{"formula": "Ni substituting for Cu at the Σ5 (210)[001] symmetric tilt grain boundary in fcc Cu", "case": "one Ni atom per 0.14 nm² of boundary, pulled along its normal at 0 K with the lateral lattice held, 30-site bicrystal 3.6 Å across at its narrowest with boundaries 12 Å apart, strain counted from the clean bicrystal's length, tension positive", "xc": "RPBE", "remark": "the boundary hardly binds this guest, so it's unlikely to reach this coverage", "normal stress at 0% strain [GPa]": 0.9, "normal stress at 3% strain [GPa]": 4.9, "normal stress at 6% strain [GPa]": 8.1, "normal stress at 9% strain [GPa]": 10.5, "normal stress at 12% strain [GPa]": 12.4, "normal stress at 15% strain [GPa]": 13.8}
{"formula": "fluorinated monoclinic HfO2(-111) surface (18.3 F/nm²)", "case": "surface F atom (bonded to Hf, and to Mo of the adsorbate; level with the adsorbate-free surface's top heavy atom) beside intact adsorbed MoOCl4, θ = 0.76 nm⁻²", "xc": "PBEsol ΔSCF on r²SCAN+rVV10 geometries", "remark": "its lab check passed, but had no case like this; the surface is metastable, as it has a lower form", "F 1s binding energy (referenced to the vacuum level of the adsorbate-free surface, calibrated to one measured line) [eV]": 691.21}
{"formula": "NiAl", "sg": "Pm-3m, #221", "case": "(110) cleavage with Cu replacing Ni atoms at the fracture plane, Cu coverage 2.16 nm⁻², i.e. 1 per 4 surface primitive cells, neutral supercell, 2.02 Å interplanar spacing at the cut, both fracture faces terminated by Ni and Al", "xc": "r²SCAN+rVV10 on r²SCAN geometries", "remark": "not checked against measurements", "change in relaxed work of separation per Cu atom (bulk-to-surface segregation energy, negative if embrittling) [eV]": -0.37, "relative shift of the relaxed separation work from the pure-crystal value [%]": -3.2, "relaxed cleavage energy (sum over both faces) [J m-2]": 3.90}
{"formula": "the reaction SiH3CH3* → SiH2CH3* + H* on Co/Si-terminated CoSi(100) precovered with 3.2 Me-amd per nm²", "case": "1.56 nm² cell, Me-amd: N,N'-dimethylacetamidinate", "xc": "rev-vdW-DF2", "remark": "this method missed its lab check on clean surfaces' barriers; the layer has a lower arrangement that the search missed; the clean surface's cell may differ in width", "change in apparent activation energy relative to the clean surface, both measured from the gas phase [eV]": 1.14}
{"formula": "the gas-phase protolysis ZrCl4 + CH3CH(CH3)OH → Zr(CH3CH(CH3)O)Cl3 + HCl", "xc": "PBE0-D3(BJ)//ωB97X-D3(BJ)", "remark": "the same calculation in ωB97M-V missed its lab check on transition metals' reaction enthalpies", "enthalpy change of the reaction at 298 K [kJ/mol]": -9.2}
{"formula": "the reaction Ti(CH3)Cl3* → Ti(CH3)Cl2* + Cl* on Al-terminated γ-TiAl(110) precovered with 6.6 C2H5 per nm²", "case": "1.37 nm² cell", "xc": "harmonic transition-state theory on RPBE//rev-vdW-DF2", "remark": "the surface itself rearranges; an adsorbed state may be short-lived; the barrier may be far too high, as the path may not begin at the reactant's lowest pose; the layer rearranges into a higher form than its reference, and a lower one may exist; may include a further rebuilding of the surface; the barrier may be far too high, as the top wasn't joined to the reactant; no saddle, as the path falls straight to the products; may be too fast, as any rise to the separated fragments isn't counted; the reactant is unbound in this method, so this means little", "log10(kf/s⁻¹) at 200 °C": -29.2, "log10(kf/s⁻¹) at 300 °C": -22.5, "log10(kf/s⁻¹) at 400 °C": -17.9}
{"formula": "amorphous indium gallium zinc oxide with an atomic ratio of In:Ga:Zn = 2:1:2", "case": "O atom (bonded to 1 In, 1 Ga and 2 Zn; 3.70 Å from the defect) at interstitial H (charge +1; as a hydroxyl; nearest metals Zn at 2.5 Å, In at 2.7 Å, Zn at 2.7 Å, In at 2.8 Å and In at 3.5 Å)", "xc": "DFT (r2SCAN)", "remark": "such values missed their lab check; a learned potential made the glass; includes a lasting rearrangement of the glass", "electric quadrupole coupling constant C_Q of the O-17 nucleus [MHz]": -2.11, "EFG asymmetry parameter η": 0.68}
{"formula": "amorphous Ga-Zn mixed oxide with a molar Ga-to-Zn ratio of 1:2", "case": "Zn atom (bonded to 4 O; 3.94 Å from the defect) at an O vacancy (charge +2; the missing O was bonded to 1 Ga and 3 Zn; nearest metals Zn at 2.1 Å, Ga at 2.3 Å, Zn at 2.5 Å, Zn at 2.7 Å and Zn at 2.9 Å)", "xc": "DFT (r2SCAN)", "remark": "not checked against measurements; a learned potential made the glass; includes a lasting rearrangement of the glass; without the cell's charged background, about 0.2 eV higher per unit of positive charge; with the core hole its sign may differ", "initial-state ΔBE(Zn 1s) vs. the Zn mean in the defect-free film [eV]": 0.03, "Zn 1s binding energy shift in the initial-state approximation, relative to the same atom without the defect [eV]": -0.09}